DFT results

Compound	System	Theory	Remark	Result
Sc in place of Ti at the interface of C49-TiSi2(021) on Si(110)	1.19×10¹⁴ per cm²	HSE06	an idealized interface; the same calculation in r2SCAN failed its lab check	ΔΦ_Bn (doped − undoped) -0.01 eV
a-HfSiO4 with a Bi3Ta metal gate	-	r2SCAN with HSE06 band edges	a learned potential made the glass; doubtful	p-type barrier height 4.319 eV